DFT results

BaGeAs2O8 (C2/m, no. 12), ε_biax = -1% in the (001) plane | DFT (PBEsol) | strain energy 1.570 meV/atom | mean in-plane normal stress in the tension-positive convention -1.827 GPa
Au10InSn (C2/m, no. 12) | r2SCAN meta-GGA | ⟨dNN⟩ (Au site, 12-fold coordination) 2.957 Å
Na3TeF (Pm-3m, no. 221), P = 2 GPa | DFT (PBEsol) | volume per atom 19.3 Å³ per atom
CaY2AlO (P4/mmm, no. 123) | LAK | formation energy per atom -1.46 eV per atom
Ta2NbC2Si (I4mm, no. 107), lattice fixed to that of Ta2VC2Si | DFT (PBEsol) | near-Fermi-level density of states (DOS, window half-width ≈ 0.2 eV) 0.258 states/eV per atom | intraband plasma frequency ωp (isotropic average) 3.026 eV | intraband plasma frequency ωp (E ∥ ab) 3.678 eV | unscreened plasma frequency along c 0.645 eV | direction-averaged resistivity scaling figure of merit (ρ0λ) 27.47 10⁻¹⁶ Ω m² | in-plane ρ0 × λ (⊥ c) 18.68 10⁻¹⁶ Ω m²
MgRuIrAl (F-43m) | DFT (PBEsol) | room-temperature resistivity 9.3 micro-ohm cm
TaV3WRu (Imm2) | PET-OMat-S (machine-learned potential) | volume per atom 14.7 Å³ per atom
cadmium cyanamide (R-3m, no. 166), ε_biax = +3% in the (11-20) plane | r2SCAN meta-GGA (remark: doubtful: two programs disagree under PBEsol) | average lattice thermal conductivity at 300 K 4.649 W/mK | in-plane (⊥ c) lattice thermal conductivity at 300 K 3.673 W/mK | c-axis component of the lattice thermal conductivity tensor at 300 K 6.601 W/mK | average κL at 300 K (isotopically pure) 4.678 W/mK
SnTeS4 (P2/m, no. 10) | PBEsol on HSE06 bands + SOC | orientation-averaged electron mobility at 300 K 56.68 cm² V⁻¹ s⁻¹ | hole mobility μh at 300 K (averaged over directions) 16.39 cm² V⁻¹ s⁻¹
Zr2GaP (R-3m, no. 166) | PET-MAD-S 1.6 (machine-learned potential) | polycrystalline shear modulus in the Voigt-Reuss-Hill approximation 40.58 GPa | Young's modulus (Voigt–Reuss–Hill average) 108.7 GPa | stiffness matrix element C11 176.8 GPa | stiffness matrix element C12 71.90 GPa | stiffness matrix element C13 105.0 GPa | stiffness matrix element C33 113.9 GPa
magnesium metastannate (P2_1/m, no. 11), ε_biax = +1.5% in the (001) plane | r2SCAN+D3(BJ) | strain energy 2.634 meV/atom | mean in-plane normal stress in the tension-positive convention 2.052 GPa
VAu4 (I4/mmm, no. 139), ε_biax = +1.5% in the (001) plane | DFT-LDA | near-Fermi-level density of states (DOS, window half-width ≈ 0.2 eV) 0.626 states/eV per atom | strain energy 2.863 meV/atom | mean in-plane normal stress in the tension-positive convention 2.196 GPa
Cu2CdPbS2Se2 (C2, no. 5) | r2SCAN meta-GGA (remark: without LO-TO splitting) | highest optical phonon frequency at Γ 280 cm-1
cubic rubidium hexafluorosilicate (Fm-3m, no. 225) | PET-OMAD-S (machine-learned potential) | volume per atom 16.6 Å³ per atom
CaZrPd2 (P4/mmm, no. 123) | DFT (PBEsol) | stiffness matrix element C33 130.4 GPa | stiffness matrix element C44 28.16 GPa | intraband plasma frequency ωp (isotropic average) 4.567 eV | intraband plasma frequency ωp (E ∥ ab) 4.896 eV | unscreened plasma frequency along c 3.826 eV | direction-averaged resistivity scaling figure of merit (ρ0λ) 12.47 10⁻¹⁶ Ω m²
BaCuZnIn (R3m, no. 160) | DFT (PBEsol) | volume per atom 25.2 Å³ per atom
K2TlCl3 (Immm, no. 71) | AM05 | formation energy per atom -1.59 eV per atom
Cu2HgSiS4 (I-42m, no. 121) | GAM (remark: doubtful) | harmonic mean of the directional hole effective masses 0.590 m0
stannite Cu2HgSiTe4, ε_biax = +3% in the (110) plane, all other strains zero | HISS+SOC | theoretical min. direct gap 0.801 eV | strain energy 18.50 meV/atom | mean in-plane normal stress in the tension-positive convention 3.303 GPa
HfZr2N2 (Immm, no. 71) | DFT (PBEsol) | longitudinal sound speed in the polycrystalline material 6.149 km s⁻¹ | transverse wave speed cT in a polycrystalline solid 3.439 km s⁻¹ | Debye temperature from elastic constants 471.9 K
RbF2 (I4/mmm, no. 139), +3% uniaxial strain parallel to [100] | r2SCAN+D4 | volume per atom 18.7 Å³ per atom
InGaAl2N3P (Pm, no. 6) | HSE06 hybrid DFT | volume per atom 13.8 Å³ per atom
AlBN2 (Pm, no. 6), P = 2.5 GPa | r2SCAN+rVV10 (remark: without LO-TO splitting) | highest optical phonon frequency at Γ 1410 cm-1
CaRuRhAs2 (I-4m2, no. 119) | WC | theoretical electronic band gap 0.00 eV
CaMg2Al2N4 (Cm, no. 8) | PET-MAD-S 1.6 (machine-learned potential) | incompressibility 132 GPa
In5Al3Sb8 (Cm) | vdW-DF-cx (remark: doubtful: it includes the strain energy of another functional's geometry) | formation energy per atom -0.09 eV per atom
ZrGaAl2 (I4/mmm, no. 139), P = 5 GPa | HSE06 hybrid DFT (remark: without LO-TO splitting) | highest optical phonon frequency at Γ 320 cm-1
BeZnTe2 (R3m, no. 160), ε_biax = +3% in the (0001) plane | DD-PBE0 | theoretical min. direct gap 2.450 eV
NOIF4 (I4cm, no. 108), P = 3 GPa | vdW-DF-cx (remark: without LO-TO splitting) | highest optical phonon frequency at Γ 2050 cm-1
BaRhZn2 (R3m, no. 160) | DFT-LDA | theoretical electronic band gap 0.00 eV
Sc2HfWO (P4/mmm) | DFT (PBEsol) | lowest ω_opt(Γ) (< 0 if imaginary) 111.6 cm-1
rhombohedral Al4C3 (R-3m) | DFT (PBEsol) | lowest ω_opt(Γ) (< 0 if imaginary) 167.9 cm-1